Simulation summary

amorphous GaZnO_x (Ga/Zn = 1/5), Ga atom (neighbours O at 1.90, 1.91, 1.92, 1.94 and 2.16 Å; nearest metal Zn at 2.75 Å; 4.41 Å from the defect) at an O vacancy (charge +1; the missing O was bonded to 1 Ga and 3 Zn; nearest metals Ga at 1.7 Å, Zn at 2.0 Å, Zn at 2.6 Å, Zn at 2.8 Å and Ga at 3.2 Å) / LAK on r2SCAN geometries (remark: not checked against measurements; a learned potential made the glass; the isotropic part lacks core polarization; this form is never the stable one in HSE06) / isotropic ⁶⁹Ga hyperfine coupling: 21.0 MHz / principal ⁶⁹Ga hyperfine value (smallest in size): 19.0 MHz / principal ⁶⁹Ga hyperfine value (middle in size): 19.1 MHz / principal ⁶⁹Ga hyperfine value (largest in size): 25.0 MHz
amorphous indium gallium zinc oxide with an atomic ratio of In:Ga:Zn = 1:2:1, Ga atom (neighbours O at 1.84, 1.88, 1.88 and 1.93 Å; nearest metal Ga at 2.85 Å; 2.32 Å from the defect) at an O vacancy holding one H (charge 0; as H on metal; the missing O was bonded to 1 In and 2 Ga; nearest metals Ga at 1.8 Å, Ga at 2.3 Å, Ga at 3.1 Å, In at 3.4 Å and Ga at 3.5 Å) / r²SCAN (remark: not checked against measurements; a learned potential made the glass; this method's Ga and In couplings were 30 to 70% too small in two measured radicals; the isotropic part lacks core polarization; this form is never the stable one in HSE06) / isotropic ⁶⁹Ga hyperfine coupling: 59.6 MHz / principal ⁶⁹Ga hyperfine value (smallest in size): 57.0 MHz / principal ⁶⁹Ga hyperfine value (middle in size): 58.1 MHz / principal ⁶⁹Ga hyperfine value (largest in size): 63.7 MHz
amorphous GaZnO_x (Ga/Zn = 1/1), Ga atom (neighbours O at 1.86, 1.86 and 1.89 Å; H at 1.69 Å; nearest metal Zn at 2.82 Å; 1.69 Å from the defect) at an O vacancy holding one H (charge 0; as H on metal; the missing O was bonded to 1 Ga and 2 Zn; nearest metals Ga at 1.7 Å, Zn at 2.0 Å, Zn at 2.1 Å, Ga at 2.9 Å and Zn at 3.3 Å) / LAK on r2SCAN geometries (remark: not checked against measurements; a learned potential made the glass; it may ionize in a larger cell; the isotropic part lacks core polarization; this form is never the stable one in HSE06) / isotropic ⁶⁹Ga hyperfine coupling: 35.0 MHz / principal ⁶⁹Ga hyperfine value (smallest in size): 17.0 MHz / principal ⁶⁹Ga hyperfine value (middle in size): 24.0 MHz / principal ⁶⁹Ga hyperfine value (largest in size): 65.0 MHz
amorphous indium gallium zinc oxide with an atomic ratio of In:Ga:Zn = 2:3:1, Ga atom (neighbours O at 1.82, 1.87 and 1.89 Å; nearest metal Zn at 2.79 Å; 2.0 Å from the defect) with the most spin in its sphere at an O vacancy (charge +1; the missing O was bonded to 1 In and 2 Ga; nearest metals In at 1.4 Å, Ga at 2.0 Å, Ga at 2.4 Å, In at 3.3 Å and Zn at 3.5 Å) / LAK on r2SCAN geometries (remark: not checked against measurements; a learned potential made the glass; the isotropic part lacks core polarization; this form is never the stable one in HSE06) / isotropic ⁶⁹Ga hyperfine coupling: 1384 MHz / principal ⁶⁹Ga hyperfine value (smallest in size): 1317 MHz / principal ⁶⁹Ga hyperfine value (middle in size): 1319 MHz / principal ⁶⁹Ga hyperfine value (largest in size): 1517 MHz
amorphous GaZnO_x (Ga/Zn = 1/2), Ga atom (neighbours O at 1.86, 1.88, 1.89, 1.94 and 2.14 Å; nearest metal Zn at 2.94 Å; 4.63 Å from the defect) at an O vacancy holding one H (charge 0; as H on metal; the missing O was bonded to 3 Ga; nearest metals Ga at 1.7 Å, Ga at 1.9 Å, Ga at 2.3 Å, Zn at 3.4 Å and Zn at 3.7 Å) / LAK on r2SCAN geometries (remark: not checked against measurements; a learned potential made the glass; it may ionize in a larger cell; the isotropic part lacks core polarization; this form is never the stable one in HSE06) / isotropic ⁶⁹Ga hyperfine coupling: 144 MHz / principal ⁶⁹Ga hyperfine value (smallest in size): 140 MHz / principal ⁶⁹Ga hyperfine value (middle in size): 140 MHz / principal ⁶⁹Ga hyperfine value (largest in size): 152 MHz
amorphous Ga-Zn oxide (Ga:Zn = 2:1), Ga atom (neighbours O at 1.89, 1.90, 1.92 and 2.31 Å; nearest metal Ga at 2.70 Å; 2.25 Å from the defect) with the most spin in its sphere at an O vacancy holding one H (charge 0; as H on metal; the missing O was bonded to 2 Ga and 1 Zn; nearest metals Zn at 1.7 Å, Ga at 1.8 Å, Ga at 2.2 Å, Zn at 3.8 Å and Zn at 3.8 Å) / LAK on r2SCAN geometries (remark: not checked against measurements; a learned potential made the glass; the structure isn't a minimum in HSE06; it may ionize in a larger cell; the isotropic part lacks core polarization; this form is never the stable one in HSE06) / isotropic ⁶⁹Ga hyperfine coupling: 3397 MHz / principal ⁶⁹Ga hyperfine value (smallest in size): 3326 MHz / principal ⁶⁹Ga hyperfine value (middle in size): 3331 MHz / principal ⁶⁹Ga hyperfine value (largest in size): 3535 MHz
InGaZnO$_4$ (amorphous, low density, 5.53 g/cm³), Ga atom (neighbours O at 1.83, 1.84 and 1.86 Å; H at 1.66 Å; nearest metal In at 3.02 Å; 1.66 Å from the defect) at an O vacancy holding one H (charge 0; as H on metal; the missing O was bonded to 2 In, 1 Ga and 1 Zn; nearest metals Ga at 1.8 Å, In at 2.0 Å, In at 2.5 Å, Zn at 2.6 Å and In at 3.2 Å) / r²SCAN (remark: not checked against measurements; a learned potential made the glass; this method's Ga and In couplings were 30 to 70% too small in two measured radicals; the isotropic part lacks core polarization; this form is never the stable one in HSE06) / isotropic ⁶⁹Ga hyperfine coupling: 201 MHz / principal ⁶⁹Ga hyperfine value (smallest in size): 187 MHz / principal ⁶⁹Ga hyperfine value (middle in size): 188 MHz / principal ⁶⁹Ga hyperfine value (largest in size): 228 MHz
amorphous In-Ga-Zn oxide (In:Ga:Zn = 2:1:1), Ga atom (neighbours O at 1.83, 1.83 and 1.91 Å; nearest metal In at 2.97 Å; 1.81 Å from the defect) with the most spin in its sphere at an O vacancy with one H 3.2 Å away (charge 0; as H on metal; the missing O was bonded to 2 Ga and 1 Zn; the metals nearest to the vacant site are Ga at 1.8 Å, In at 1.9 Å, Zn at 1.9 Å, Ga at 3.2 Å and Ga at 3.3 Å) / r²SCAN (remark: not checked against measurements; a learned potential made the glass; this method's Ga and In couplings were 30 to 70% too small in two measured radicals; the isotropic part lacks core polarization; this form is never the stable one in HSE06) / isotropic ⁶⁹Ga hyperfine coupling: 1645 MHz / principal ⁶⁹Ga hyperfine value (smallest in size): 1580 MHz / principal ⁶⁹Ga hyperfine value (middle in size): 1581 MHz / principal ⁶⁹Ga hyperfine value (largest in size): 1774 MHz